Simulation summary

compound, space group, method, result
Ca₂MnO₄, "I4/mmm, #139", r2SCAN + SOC, orbital magnetic moment of manganese with spins along c -0.016 μB; orbital magnetic moment of manganese with spins along [1 −1 0] -0.013 μB
Cr2CoB2, Immm, r2SCAN + SOC, magnetocrystalline anisotropy K 0.33 MJ/m³; E_MCA 0.045 meV per magnetic atom